Computed values

Calculations on Ca4Th3PuN8 (space group #166) with r2SCAN shifted to the HSE06 gap yield a zero-frequency electronic refractive index of 2.62, a high-frequency dielectric constant ε∞ of 6.86, a n(589 nm) of 2.89, a long-wavelength birefringence of 0.261, a Δn(589 nm) of 0.452 and a direct absorption edge (α = 1 μm⁻¹) of 1.71 eV.

Calculations on manganese(III) arsenate (space group #30) with r2SCAN+U shifted to the HSE06 gap yield a zero-frequency electronic refractive index of 2.23, a high-frequency dielectric constant ε∞ of 4.96, a n(589 nm) of 2.40, a long-wavelength birefringence of 0.090, a Δn(589 nm) of 0.174 and a direct absorption edge (α = 1 μm⁻¹) of 2.37 eV.